| Formula | Case | Method | Remark | Reaction energy E_rxn, non-interacting separate adsorbates [eV] |
|---|---|---|---|---|
| surface reaction hfac(ads) + H2O(ads) → Hhfac(ads) + OH(ads) on Rh(100) | Hhfac: hexafluoroacetylacetone (enol), hfac: hexafluoroacetylacetonate | rev-vdW-DF2 | not checked against measurements | -0.32 |
| the reaction CH3CHCH* → CH2CHCH* + H* on Ir(100) | - | rev-vdW-DF2 | not checked against measurements | -0.63 |
| reaction NiHCl* + H* → NiCl* + H2* on Al-terminated NiAl(100) | - | r²SCAN+rVV10//rev-vdW-DF2 | this method puts whole depositions too far uphill | 1.43 |
| reaction C2* → 2 C* on Mo/Si-terminated tetragonal MoSi2(110) | - | r²SCAN+rVV10//rev-vdW-DF2 | not checked against measurements | -0.46 |